First-principles data

Crystal & Symmetry & Case & Functional & Remark & Result \\
\hline
yttrium replacing hafnium paired with a vacancy of oxygen at the 180-degree domain wall on (010) in polar orthorhombic (Pca21) HfO2 & - & with the tetragonal pattern reversed and the polar layers in register, which is locally Pbca, charge +1, defect at (0, 0, 0) and (0.25, -0.25, 0.25) of the non-polar parent's cell, 3-fold O site, one defect per 53 Å² of wall, wall moving with oxygen staying in its cation tetrahedron & LDA on r2SCAN+rVV10 geometries & not checked against measurements; a lower path may be missing; uncorrected for its images' field, which can attract the wall & barrier for the wall to step through the defect (easier direction) 0.448 eV; barrier for the wall to step through the defect (harder direction) 0.450 eV; highest overall climb for the wall to pass the defect (easier direction) 2.064 eV; highest overall climb for the wall to pass the defect (harder direction) 2.264 eV \\
non-crystalline RuO2 skin on Ru(0001) carrying 3.8 OH groups per nm² (native oxide of ruthenium, modelled) & - & TiCl4 adsorbed, supercell area of 1.57 nm² & r2SCAN+rVV10 & one patch of a glass that a learned potential made; the reference surface relaxed to a lower form & shortest distance from the molecule's Ti to the surface's O 1.80 Å; shortest distance from the molecule's Cl to the surface's Ru 2.44 Å; shortest distance from the molecule's Cl to the surface's H 2.07 Å; elongation of the molecule's most stretched Ti-Cl bond on adsorption 18 %; net Bader charge of the adsorbed molecule -0.09 e \\
tetragonal (P42/nmc) ZrO2 with Al on 6.25% of the cation sites and compensating vacancies on 1.56% of the O sites & - & stress-free, one quasi-random Zr30Al2O63 cell & DFT-HSE06 & not checked against measurements & computed band gap (counting any defect levels) 5.46 eV \\
α-cristobalite SiO2 (101) with silanol number α_OH = 4.9 nm⁻² (single silanols) & - & N atom (in C7H20HfN3; bonded to 2 C and Hf; one of 2 alike) of the adsorbed product of the step O-Hf(NEtMe)3* + MeNH2 → O-Hf(NHMe)(NEtMe)2* + HNEtMe (earlier: Hf(NEtMe)4 binds at O-H and loses NEtMe as HNEtMe), θ = 0.61 nm⁻² & r2SCAN ΔSCF on r2SCAN+rVV10 geometries & its lab check passed, but had no case like this; the product may have lower forms & core-level N 1s binding energy (from the vacuum level of the adsorbate-free surface, calibrated to one measured line) 402.80 eV \\
[Sn(OH)(H2O)5]³⁺ in aqueous solution & - & octahedral coordination, spin singlet & ωB97M-V/SMD//B3LYP-D4 with 12 explicit outer waters & - & mean total intrinsic atomic orbital charge on the outer waters 1.08 e \\
gas-phase abstraction Rh(acac)(cod) + OH → Rh(cyclo[CH2CH2CHCHCH2CHCHCH])(acac) + H2O & - & acac: acetylacetonate, cod: 1,5-cyclooctadiene & PW6B95-D3(BJ)//ωB97X-D3(BJ) & the same calculation in ωB97M-V missed its lab check on activation energies & activation enthalpy at 298 K (from separated reactants, doublet path) -29.5 kJ/mol \\
gaseous ScCp2(NH2) & - & - & PBE0-D3(BJ) & - & shortest Sc-C distance (centre to ligand) 2.470 Å; longest Sc-C distance (centre to ligand) 2.485 Å; Sc-N distance (centre to ligand) 2.002 Å; intrinsic atomic orbital charge on the central Sc 1.30 e; Bader charge on the central Sc 1.86 e \\
interstitial H near the interfaces of the Si(001)/SiO2/Hf0.5Zr0.5O2 stack & - & 1.4 Å into the amorphous Hf0.5Zr0.5O2 from interface 3, the second interface of SiO2 with Hf0.5Zr0.5O2, bonded to 1 O at charge +1, bonded to 2 Hf + 1 Zr at charge -1 & DFT-HSE06 & one site in one model; includes a wider rearrangement of the stack; its depth differs with its charge; this method missed its lab check & transition level above valence band of Si (+1/-1) 0.58 eV; transition level below conduction band of Si (+1/-1) 0.54 eV; transition level above valence band of amorphous Hf0.5Zr0.5O2 (+1/-1) 3.85 eV; transition level below conduction band of amorphous Hf0.5Zr0.5O2 (+1/-1) 1.46 eV; transition level above valence band of amorphous SiO2 (+1/-1) 4.44 eV; transition level below conduction band of amorphous SiO2 (+1/-1) 3.03 eV \\
Si(111) with an overlayer of SiO2 & - & Si atom (bonded to 3 Si at 2.36 to 2.37 Å; 0.0 Å from the defect's centre; 0.4 Å into the Si from the interface) at a Si dangling bond (backed by three Si, a centre of the Pb family) (charge -1; 0.4 Å into the Si from the interface) in a stack & r2SCAN ΔSCF on HSE06 geometries & atoms' shifts narrowly missed their lab check; one small model of the interface; the frozen core made Si's shifts 12% too large in test molecules & core-level Si 2p binding-energy shift (relative to the mean line inside the Si without the defect) -1.44 eV \\
gaseous Ni(C4H10O2PS2)2 (C4H10O2PS2 has SMILES CCOP(=S)([S-])OCC) & - & from the crystal with space group P21/c, 2 formula units per primitive cell & r2SCAN on an unrelaxed geometry taken from a crystal & - & energy of the S = 1 state relative to the S = 0 state 84 kJ/mol \\
sub-stoichiometric tetragonal Hf0.75Zr0.25O2 (P42/nmc) with 4.69% uncompensated vacancies on O sites & - & relaxed lattice parameters and positions (zero stress), one Hf24Zr8O61 SQS, no configurational averaging & HSE06 on r2SCAN+rVV10 geometries & not checked against measurements & highest filled level relative to the polar Pca21 phase's (aligned at the anions) 0.02 eV; lowest empty level relative to the polar Pca21 phase's (aligned at the anions) -0.08 eV \\
clean Mo(110) & - & reaction C2H3O* + H2O → C2H4O + OH* at a full inhibitor layer of acetic acid (bound by AcOH → C2H3O* + O* + ½ H2; 3.9 per nm²), supercell area of 1.54 nm² & optB88-vdW//r2SCAN+rVV10 & r2SCAN+rVV10 missed its lab check on layers' densities and losses & activation barrier (from the adsorbed state) 0.87 eV; transition-state energy (relative to the separated reactants) 0.38 eV; reaction energy (from the separated reactants to the adsorbed products) -0.51 eV; reaction energy (from the separated reactants to the separated products) 0.58 eV; reaction energy (from the separated reactants to the separated products, with the surface annealed) 0.02 eV; desorption energy of the gaseous product 1.08 eV \\
gaseous Hf(SH)2 & - & name: bis(sulfanyl)hafnium & B2GP-PLYP-D3(BJ)//ωB97X-D3(BJ) & not checked against measurements & vertical ionization energy 7.49 eV; adiabatic ionization energy 7.05 eV; vertical electron affinity 1.08 eV; adiabatic electron affinity 1.18 eV; anion vertical detachment energy 1.26 eV \\
Co_Mo defect in a free-standing 2H-MoS2 monolayer & - & - & r2SCAN+rVV10 & such values missed their lab check & transition level above valence band (+2/+1) -0.61 eV; transition level below conduction band (+2/+1) 2.37 eV; transition level relative to the vacuum level (+2/+1) -6.77 eV; transition level above valence band (+1/0) 0.26 eV; transition level below conduction band (+1/0) 1.51 eV; transition level relative to the vacuum level (+1/0) -5.90 eV \\
P substituting for Cu at the (211) twin boundary in θ-CuAl2 & - & solute coverage of 1.36 nm⁻² & r2SCAN + Landauer transport & this method missed its lab check on pure metals' clean boundaries; may include another fault beside the boundary; may not be converged & specific resistance added to the clean boundary's 0.056 fΩ m²; specific resistance 0.970 fΩ m²; mean electron reflection probability 48.0 %; Landauer conductance per area 0.4952 ×10¹⁵ S/m² \\
α-alumina & R-3c & Ge incorporated on the Al sublattice next to a vacant Al site (Ge_Al–Vac_Al), charge +1, spin 3/2, about C3 symmetry, nucleus: O with 3 Al at 1.87 to 1.94 Å, with the most spin, mean of 3 alike & r2SCAN on HSE06 geometries & a state with opposed spins is lower; the ground state is unsure; in a test radical the isotropic part was over 25% off the all-electron value & isotropic ¹⁷O hyperfine coupling a -30.6 MHz; axial ¹⁷O hyperfine coupling b (A∥ = a + 2b) -38.0 MHz \\
substrate-free Hf0.5Zr0.5O2 film with a thickness of 6 cation layers, cut parallel to the (010) plane of the polar Pca21 crystal & - & clean 1×2 slab, polar axis along c, alternating Hf/Zr layers & HSE06 on r2SCAN+rVV10 geometries & not checked against measurements & energy of the crystal that it was cut from relative to the bulk monoclinic (P21/c) phase 66.5 meV per cation \\
β-Si3N4(0001) with 6.0 NH2 and 6.0 NH per nm² & - & band of the N-H stretch of hydrogen-bonded NH bonded to two Si (the higher in wavenumber of 2 such; one mode per cell) at the reacting site after the step N-H* + SiH2I2 → N-SiH2I* + HI, 1.5 nm² cell & DFT-PBEsol & not checked against measurements; the product may have lower forms; rough, from few k-points & infrared intensity (per cell, summed over both in-plane directions) 400 km/mol \\
aqueous cleavage of the Si-Cl bond of Si(OSiH3)(OH)2-Cl (a cluster model of SiO2 with leftover Cl) by HF & - & with 3 extra explicit water molecules and 1 M etchant, via a direct route with no adduct, other than the lowest route identified & LC-ωPBE-D3(BJ)/SMD//B3LYP-D4 & this method missed its lab check & Gibbs energy barrier at 25 °C (largest rise from the reactants or any minimum reached first) 49.6 kJ/mol \\
titanium trialuminide (Al3Ti) & I4/mmm & randomly placed Al vacancies, D0_22 phase, defects on 16% of Al sites, or 12.0 per 100 total sites & DFT-PBEsol & the lattice partly rebuilt itself on relaxing; a cell changed shape, which a film might not allow; not fully relaxed & density 3.27 g/cm³; volume change from the perfect crystal with as many sites (uncertain by 0.5 points or more) -5.7 % \\
gas-phase reaction SiHEt3 → SiHEt2 + Et & - & - & a collision-limit estimate on r2SCAN-D4//PBE0-D3(BJ) & not checked against measurements & log10 of an upper bound on the high-pressure rate constant in s⁻¹ (200 °C) -15.8; log10 of an upper bound on the high-pressure rate constant in s⁻¹ (300 °C) -9.5; log10 of an upper bound on the high-pressure rate constant in s⁻¹ (400 °C) -5.0 \\
hydroxylated monoclinic ZrO2 (-111) surface with a bridging OH density of 4.5 nm⁻² & - & (cyclopentadienyl)tris(dimethylamido)hafnium adsorbed, supercell area of 1.33 nm² & r2SCAN+rVV10 & a lower, reacted state exists; includes a rearrangement of the surface & shortest distance from the molecule's Hf to the surface's O 2.10 Å; shortest distance from the molecule's N to the surface's Zr 2.73 Å; shortest distance from the molecule's N to the surface's H 1.99 Å; elongation of the molecule's most stretched Hf-N bond on adsorption 13 %; net Bader charge of the adsorbed molecule 0.03 e \\
pair of neutral H and Hg atoms in vacuum & - & lowest electronic state found, relative to the separated-atom limit & scalar-relativistic r2SCAN & not checked against measurements & interaction energy (0.3 Å apart) 538.4 eV; interaction energy (0.35 Å apart) 372.6 eV; interaction energy (0.4 Å apart) 264.4 eV; interaction energy (0.45 Å apart) 190.9 eV; interaction energy (0.5 Å apart) 139.9 eV; interaction energy (0.6 Å apart) 77.89 eV \\
β-Ga2O3:Al (C2/m, [Al] = 6.3×10²⁰ cm⁻³, on 1.67% of Ga sites) & - & dopants: neutral and periodic, site neighbors: 6 O, lattice: undoped r2SCAN, site symmetry: m, SOC: off & TASK on r2SCAN geometries & not checked against measurements; another form is close in energy, and other methods may prefer it & computed gap between the doped cell's filled and empty bands (at the sampled k-points) 4.068 eV \\
polar orthorhombic (Pca21) Hf0.5Zr0.5O2 with Ce on 25% of the cation sites & - & relaxed lattice parameters and positions (zero stress), one Hf12Zr12Ce8O64 SQS, no configurational averaging & DFT-PBEsol & not checked against measurements & mean optical permittivity 5.97 \\
ruthenium aluminide (RuAl) & Pm-3m & free-standing 1.04 nm thick (100) film, 7 atomic layers thick, Al-terminated top and bottom, top side covered with 5.6 ordered F adatoms per nm² & DFT-r2SCAN & not checked against measurements & adsorption energy per F atom (against ½ F2, negative if bound, without zero-point energy) -4.67 eV \\
amorphous In-Ga-Zn oxide (In:Ga:Zn = 2:1:1) & - & hydroxyl's O at interstitial H (charge -1; with two electrons trapped on metals) & LAK on r2SCAN geometries & such values missed their lab check; a learned potential made the glass; most sites may ionize in a larger cell; some sites aren't minima in HSE06; most sites include a lasting rearrangement of the glass; most sites are probably less stable than at charge +1 & size of the quadrupole coupling C_Q of ¹⁷O (mean over 27 sites) 5.51 MHz; size of the quadrupole coupling C_Q of ¹⁷O (lowest of 27 sites) 2.18 MHz; size of the quadrupole coupling C_Q of ¹⁷O (highest of 27 sites) 7.27 MHz; scatter (1σ) of the size of the quadrupole coupling C_Q of ¹⁷O (over 27 sites) 1.14 MHz; size of the quadrupole coupling C_Q of ¹⁷O (mean over the 5 sites where it's bonded to 2 In and 1 Zn) 5.92 MHz; size of the quadrupole coupling C_Q of ¹⁷O (mean over the 6 sites where it's bonded to 3 In) 5.36 MHz \\
reaction Hf(N(CH3)2)(NH2)* → Hf(HN(CH3)2)(NH)* on Hf/N-terminated HfN(100) & - & - & harmonic transition-state theory on RPBE//rev-vdW-DF2 & the program warned about an electronic state & log10 of the forward rate constant in s⁻¹ (200 °C) -1.5; log10 of the forward rate constant in s⁻¹ (300 °C) 1.2; log10 of the forward rate constant in s⁻¹ (400 °C) 3.1; log10 of the backward rate constant in s⁻¹ (300 °C) 5.9 \\
clean C54-TiSi2(001) surface & - & MoCl5 adsorbed on a full inhibitor layer of butanethiol (bound by BuSH → C4H9S* + H*; 5.1 per nm²), less one molecule per cell,, 1.57 nm² supercell, gas pressure 10 Pa & transition-state theory on r2SCAN+rVV10 & not checked against measurements; the slab has a lower form; with estimated vibrations & log10 of the equilibrium fractional coverage by the intact molecule, ignoring reactions (400 °C) 0.0 \\
ScF3(s) & Pm-3m & etch reaction ScF3(s) + 3 Hacac(g) → Sc(acac)3(g) + 3 HF(g) & rev-vdW-DF2//r2SCAN+rVV10 & only r2SCAN+rVV10 has a lab check's verdict & overall reaction energy per atom removed 2.29 eV \\
In-site-doped InP (F-43m) with 3.1×10²⁰ Cd atoms per cm³ (1.56% of that sublattice) & - & periodically arranged neutral impurities, cell dimensions from r2SCAN+rVV10 for the undoped crystal, no spin-orbit interaction & DFT-r2SCAN & not checked against measurements & Fermi level below the valence band edge 0.109 eV; Fermi level below the conduction band edge 1.162 eV \\
the reaction AlCpI* → Al(Cp)* + I* on Al/Ir-terminated IrAl(110) & - & - & optB88-vdW//rev-vdW-DF2 & the same calculation in rev-vdW-DF2 missed its lab check; the saddle has no imaginary mode on a rigid slab; close to its periodic image, so may depend on the cell's size & activation barrier from the adsorbed reactant 0.69 eV \\